DFT results

monoclinic Ba3S7Sn2 in P2_1/c by r2SCAN+rVV10 and r2SCAN => ⟨ħω_LO⟩ 23 meV
cristobalite-like GeSe2 in I-42d by r2SCAN+rVV10 and r2SCAN => ⟨ħω_LO⟩ 22 meV
orthorhombic Hg2MgS3 in Imm2 by r2SCAN+rVV10 and r2SCAN => ⟨ħω_LO⟩ 26 meV
triclinic BaCu2S3SeSn in P1 by r2SCAN+rVV10 and r2SCAN => ⟨ħω_LO⟩ 23 meV
tetragonal BaN2Sn in I-42d by r2SCAN => ⟨ħω_LO⟩ 47 meV
Tl2CO3 in C2/m by r2SCAN+rVV10 and r2SCAN => ⟨ħω_LO⟩ 32 meV
Ge4Se3S in P-1 by r2SCAN+rVV10 and r2SCAN => ⟨ħω_LO⟩ 28 meV
hexagonal CuLuO2 in P6_3/mmc by r2SCAN => ⟨ħω_LO⟩ 52 meV
monoclinic AgAlP2S6 in C2 by r2SCAN+rVV10 and r2SCAN => ⟨ħω_LO⟩ 34 meV
B-type Sc2O3 in C2/m by r2SCAN => ⟨ħω_LO⟩ 78 meV
half-Heusler RuSbTa by r2SCAN => ⟨ħω_LO⟩ 35 meV
monoclinic Ba3P4Si2 in C2/c by r2SCAN+rVV10 and r2SCAN => ⟨ħω_LO⟩ 23 meV
beta-copper(I) thiocyanate in P6_3mc by r2SCAN => ⟨ħω_LO⟩ 18 meV
triclinic BaF5Pd in P-1 by r2SCAN => ⟨ħω_LO⟩ 27 meV
monoclinic As3GeSi2 in C2/m by r2SCAN+rVV10 and r2SCAN => ⟨ħω_LO⟩ 34 meV
orthorhombic SiTe4Zr in Cmc2_1 by r2SCAN+rVV10 and r2SCAN => ⟨ħω_LO⟩ 19 meV